First-principles data

Formula & Symmetry & System & Method & Remark & Result \\
\hline
HfO2 & Pca21, No. 29 & complex formed by a titanium dopant on a hafnium site and a carbon dopant on an oxygen site, in its lowest form at each charge & HSE & the pair may not be bound; the supercell may bias an open shell's anisotropy; not checked against measurements & slope of the formation energy with tensile biaxial strain in the (001) plane (charge -3, Fermi level at the valence band top) -179 meV/%; slope of the formation energy with tensile strain under uniaxial stress along [100] (charge -3, Fermi level at the valence band top) -5 meV/% \\
HfZrO4 & Pc, No. 7 & magnesium dopant on a hafnium site, an ordered alloy, in its lowest form at each charge & HSE & the supercell may bias an open shell's anisotropy; not checked against measurements & slope of the formation energy with tensile biaxial strain in the (001) plane (charge -1, Fermi level at the valence band top) 20 meV/%; slope of the formation energy with tensile strain under uniaxial stress along [100] (charge -1, Fermi level at the valence band top) 32 meV/% \\
beta-Si3N4 & - & complex formed by a carbon dopant on a nitrogen site and a boron dopant on a silicon site, in its lowest form at each charge & DD-r²SCAN & the supercell may bias an open shell's anisotropy; not checked against measurements & slope of the formation energy with tensile biaxial strain in the (001) plane (charge -1, Fermi level at the valence band top) 11 meV/%; slope of the formation energy with tensile strain under uniaxial stress along [100] (charge -1, Fermi level at the valence band top, minimum over orientations) -3 meV/%; slope of the formation energy with tensile strain under uniaxial stress along [100] (charge -1, Fermi level at the valence band top, maximum over orientations) 11 meV/% \\
α-Al2O3 & - & complex formed by hydrogen at an interstitial site and a magnesium dopant on an aluminum site, in its lowest form at each charge & HSE & the supercell may bias an open shell's anisotropy; not checked against measurements & slope of the formation energy with tensile biaxial strain in the (001) plane (charge +2, Fermi level at the valence band top) -100 meV/%; slope of the formation energy with tensile strain under uniaxial stress along [100] (charge +2, Fermi level at the valence band top, minimum over orientations) -49 meV/%; slope of the formation energy with tensile strain under uniaxial stress along [100] (charge +2, Fermi level at the valence band top, maximum over orientations) -26 meV/% \\
Si2N2O & Cmc21, No. 36 & aluminum dopant on a silicon site, in its lowest form at each charge & HSE & the supercell may bias an open shell's anisotropy; not checked against measurements & slope of the formation energy with tensile biaxial strain in the (001) plane (charge 0) -91 meV/%; slope of the formation energy with tensile strain under uniaxial stress along [100] (charge 0) -47 meV/% \\
β-Ga2O3 & C2/m, No. 12 & zinc dopant on a gallium site, in its lowest form at each charge & HSE & the supercell may bias an open shell's anisotropy; not checked against measurements & slope of the formation energy with tensile biaxial strain in the (001) plane (charge 0) -55 meV/%; slope of the formation energy with tensile strain under uniaxial stress along [100] (charge 0) -5 meV/% \\
InGaZnO4 & P2/m, No. 10 & complex formed by a zinc-site vacancy and a tungsten dopant on an indium site, with its cations ordered, in its lowest form at each charge & HSEsol & the supercell may bias an open shell's anisotropy; not checked against measurements & slope of the formation energy with tensile biaxial strain in the (001) plane (charge +2, Fermi level at the valence band top) 196 meV/%; slope of the formation energy with tensile strain under uniaxial stress along [100] (charge +2, Fermi level at the valence band top) 1 meV/% \\
cubic Y2O3 & - & nickel dopant on an yttrium site, in its lowest form at each charge & r²SCAN & the supercell may bias an open shell's anisotropy; not checked against measurements & slope of the formation energy with tensile biaxial strain in the (001) plane (charge -1, Fermi level at the valence band top) 69 meV/%; slope of the formation energy with tensile strain under uniaxial stress along [110] (charge -1, Fermi level at the valence band top, minimum over orientations) 11 meV/%; slope of the formation energy with tensile strain under uniaxial stress along [110] (charge -1, Fermi level at the valence band top, maximum over orientations) 45 meV/% \\